Calculations on the reaction ZnCl* + H* → Zn* + HCl* on Ru(0001) with r2SCAN+rVV10//rev-vdW-DF2 (remark: the same calculation in rev-vdW-DF2 missed its lab check) yield a barrier height from the separately adsorbed reactants of 1.74 eV.

With r2SCAN+rVV10//rev-vdW-DF2, we obtain for the reaction Ir(acac)(CO)2* + O* → Ir(CH3C(O)CC(CH3)O)(CO)2* + OH* on Ir(211) (acac: acetylacetonate) (remark: the same calculation in rev-vdW-DF2 missed its lab check) a barrier height from the separately adsorbed reactants of 2.29 eV.

Calculations on the surface reaction C2H2(ads) + O(ads) → CHC(ads) + OH(ads) on Mo(111) with RPBE//rev-vdW-DF2 yield a barrier height from the separately adsorbed reactants of 1.09 eV.

With optB88-vdW//rev-vdW-DF2, we obtain for Me-amd* + HCOOH* → HMe-amd* + HCOO* on the Rh(111) surface (HMe-amd: N,N'-dimethylacetamidine, Me-amd: N,N'-dimethylacetamidinate) (remark: the same calculation in rev-vdW-DF2 missed its lab check) a barrier height from the separately adsorbed reactants of 0.25 eV.